Calculated properties

In₃O₆Sn (R3̄) | DFT-r2SCAN | density: 6.88 g/cm³ | energy above competing phases: 107 meV/atom | cohesive energy: 4.45 eV/atom | states at Fermi level: 0.09 per eV per atom
R3̄m CdCl₂(0001)/P6₃mc ZnO(0001)A interface | r²SCAN+rVV10 with HSE06 band edges | valence offset (film less substrate): -1.80 eV | conduction offset (film less substrate): 0.538 eV
Cd3GeO5 (P4/nmm) | DFT-r2SCAN | density: 6.63 g/cm³ | energy above competing phases: 22 meV/atom | cohesive energy: 3.84 eV/atom
F-43m CuBr(110) on F-43m BeTe(110) | r²SCAN+rVV10 with HSE06 band edges | valence offset (film less substrate): -0.643 eV | conduction offset (film less substrate): -0.840 eV
Fm3̄m PbF₂(111)/P6₃/mmc MnTe(0001) interface | r²SCAN+rVV10 with HSE06 band edges | valence offset (film less substrate): -4.12 eV | conduction offset (film less substrate): 0.240 eV
L12 Al₃Lu (Pm3̄m) | DFT-r2SCAN | shear modulus: 76 GPa | Young's modulus: 177 GPa
IrPt on top of SiO₂ | DFT-r2SCAN (remark: a learned potential made the glass) | effective work function: 5.03 eV | work function of the parted electrode: 5.37 eV | unrelaxed work of separation: 0.358 J/m²
Ta(111)/1L-MoS₂ | r²SCAN+rVV10 (remark: the sheet didn't stay whole) | unrelaxed work of separation: 2.14 J/m² | spacing: 1.89 Å | work function of the contact: 3.89 eV | change of vacuum level on adding the sheet: 0.846 eV
P63mc AlN(10-10) on Immm Na2PtO2(011) | r²SCAN+rVV10 | work of separation: 1.94 J/m² | shortest distance across: 1.96 Å | interface dipole: 4.10 eV
BaMg on top of SiO₂ | r²SCAN with HSE06 band edges (remark: a learned potential made the glass; doubtful) | hole barrier: 6.48 eV
Fm-3m Ir(110) on P-6m2 NbN(10-10) | r²SCAN+rVV10 | work of separation: 3.26 J/m² | shortest distance across: 2.01 Å | contact potential: -0.390 eV
Ti₀.₅Y₀.₅O₁.₀₇N₀.₄₆/4H-SiC | dielectric-dependent PBE0 (remark: a learned potential made the glass) | calculated insulator gap: 4.01 eV